| Compound | Symmetry | Functional | Result |
|---|---|---|---|
| Zn₂Au₄Sc₃ | C2/m | r2SCAN meta-GGA | unscreened plasma energy of free electrons 3.41 eV; least unscreened plasma energy over polarisations 3.18 eV; lowest plasmon 11.95 eV; plasmonic quality −ε1/ε2 at 633 nm 0.06; sunlight absorbed by an opaque piece 43 %; daylight through a 10 nm film 29 % |
| Al₂ZnCu₄Zr | R-3m | r2SCAN meta-GGA | unscreened plasma energy of free electrons 5.11 eV; least unscreened plasma energy over polarisations 4.91 eV; lowest plasmon 15.07 eV; plasmonic quality −ε1/ε2 at 633 nm 0.19; sunlight absorbed by an opaque piece 39 %; daylight through a 10 nm film 26 % |
| AlIn₂Mg | I-4m2 | r2SCAN meta-GGA | unscreened plasma energy of free electrons 9.34 eV; least unscreened plasma energy over polarisations 9.20 eV; lowest plasmon 12.03 eV; plasmonic quality −ε1/ε2 at 633 nm 2.4; sunlight absorbed by an opaque piece 11 %; daylight through a 10 nm film 12 % |
| SrAu4 | C2/m | r2SCAN meta-GGA | unscreened plasma energy of free electrons 5.43 eV; least unscreened plasma energy over polarisations 4.97 eV; lowest plasmon 8.89 eV; plasmonic quality −ε1/ε2 at 633 nm 0.52; sunlight absorbed by an opaque piece 39 %; daylight through a 10 nm film 37 % |
| Ir₃Lu₂Si₅ | Ibam | r2SCAN meta-GGA | unscreened plasma energy of free electrons 2.63 eV; least unscreened plasma energy over polarisations 2.39 eV; lowest plasmon 19.95 eV; sunlight absorbed by an opaque piece 51 %; daylight through a 10 nm film 37 %; width of hyperbolic range 0.00 eV |
| AlNiCoSc | F-43m | r2SCAN meta-GGA | unscreened plasma energy of free electrons 4.09 eV; lowest plasmon 15.50 eV; sunlight absorbed by an opaque piece 47 %; daylight through a 10 nm film 28 %; mean interband ε2 from 800 to 2500 nm 27 |
| Sn₅Te₆ | C2/m | r²SCAN+rVV10 | unscreened plasma energy of free electrons 2.83 eV; least unscreened plasma energy over polarisations 2.70 eV; lowest plasmon 15.34 eV; plasmonic quality −ε1/ε2 at 633 nm 0.07; sunlight absorbed by an opaque piece 42 %; daylight through a 10 nm film 17 % |
| GaCuRhMg | F-43m | r2SCAN meta-GGA | unscreened plasma energy of free electrons 7.24 eV; lowest plasmon 15.73 eV; plasmonic quality −ε1/ε2 at 633 nm 0.71; sunlight absorbed by an opaque piece 31 %; daylight through a 10 nm film 47 %; mean interband ε2 from 800 to 2500 nm 15 |